Computed values

formula	symmetry	system	functional	remark	axial ⁹¹Zr hyperfine coupling b (A∥ = a + 2b) [MHz]
ordered Hf$_{0.5}$Zr$_{0.5}$O$_{2}$	Pc	F incorporated on the O sublattice paired with F incorporated on the O sublattice ($\mathrm{F_{O}}$–$\mathrm{F_{O}}$), polar orthorhombic phase, Hf and Zr in alternate (001) planes, charge -1, spin 1/2, on the O site with 1 Hf and 2 Zr at a mean 2.11 Å and the O site with 1 Hf and 2 Zr at a mean 2.11 Å, about C1 symmetry, nucleus: Zr with 5 O at 2.17 to 2.80 Å and 2 F at 2.20 to 2.32 Å, with the most spin	r²SCAN on HSE06 geometries	hardly checked against measurements for such a metal; this charge is never the stable one; the orbital term is left out, and may be large; the isotropic part lacks core polarization; in a test radical the isotropic part was over 25% off the all-electron value	-11.5
monoclinic ZrO2	P21/c	Sr on Zr's site, charge -1, spin 1/2, about C1 symmetry, nucleus: Zr with 7 O at 2.05 to 2.25 Å, 3.14 Å from the atom with the most spin	HSE06	this charge is never the stable one; the isotropic part lacks core polarization	0.14